Computed values

At the r2SCAN meta-GGA level, an isolated Se impurity in CaF2-type NiSi2 (remark: it replaces Si) shows a heat of solution at saturation of 2.29 eV and a change of volume of 8.8 Å³ per solute atom. At the r2SCAN meta-GGA level, Sb migration by the interstitial mechanism in GaP in F-43m (zinc-blende, charge +1) shows a migration barrier (in all three dimensions) of 1.25 eV. At the r2SCAN meta-GGA level, an isolated Ga impurity in TaW7 in P4/mmm (remark: it replaces W; with a chemical potential of 0.0 eV for the replaced atom) shows a heat of solution from its element of 0.84 eV. At the r2SCAN+U level, a randomly substituted solid solution of BaMo0.75Nb0.25O3 in P4/mmm shows a mean nearest neighbour distances (Mo–O) of 2.07 Å and a mean nearest neighbour distances (Nb–O) of 2.00 Å. According to r2SCAN+U, the (10-2) surface of BaFe2(SeO3)4 in P2/c (ending in half a plane of Fe over Se) has a moment within spheres of topmost atoms (Fe) of 3.81 μB. According to HSE06 hybrid DFT, Li on Ca's site in Ca2Sn in Pnma (site 4c at 0.16 0.25 0.57) has a transition level above valence band (0/-1) of 0.00 eV and a transition level below conduction band (0/-1) of 0.39 eV. At the r2SCAN with HSE06 band edges level, substitutional N on the O site (N_O) in Sb2O3 in Pccn (lattice site 8e (0.15, 0.06, 0.86), growth environment where the defect forms most readily) shows a formation energy with Fermi level in mid gap of 1.85 eV. According to r2SCAN+rVV10 with HSE06 band edges, substitutional N on the S site (N_S) in HfS3 in Cmcm (at (0.2, 0.91, 0.25), Wyckoff 8g, synthesis conditions most conducive to this defect) has a formation energy with Fermi level in mid gap of 2.64 eV. At the r2SCAN with HSE06 band edges level, a missing Hg atom (v_Hg) in Hg2ZnS3 in Cmc21 (remark: further charges may be stable) shows a zero phonon line (hole capture at charge +1) of 0.90 eV and a relaxation energy (hole capture at charge +1) of 1.18 eV. At the r2SCAN+rVV10 level, BiCuF6 in C2/m shows a layer ionisation energy of 8.52 eV, a layer electron affinity of 7.50 eV, a layer thickness between outermost nuclei of 2.58 Å, a layer spacing in the crystal of 3.75 Å and a shortest contact between layers of 2.57 Å. According to r2SCAN meta-GGA, a (1 0 1) slab of LaCo2B2 in I4/mmm (half a plane of La termination above Co) has a work function of 2.60 eV. According to r2SCAN+U, a (1 1 0) slab of Co2(OH)3Cl in C2/m (half a plane of Co termination above H, from the bulk band edges) has an ionization potential of 6.45 eV.